Simulation summary

crystal	system	theory	remark	lg θeq for molecular adsorption at 250 °C, with no reactions considered
clean Cu(111)	AlCl3 adsorbed on a full inhibitor layer of aniline (bound by aniline → C6H6N* + ½ H2; 5.4 per nm²), less one molecule per cell,, 1.48 nm² supercell, gas pressure 10 Pa	transition-state theory on r2SCAN+rVV10	not checked against measurements; it binds more strongly between the inhibitors; rates may be too high at low temperature; with estimated vibrations	-3.3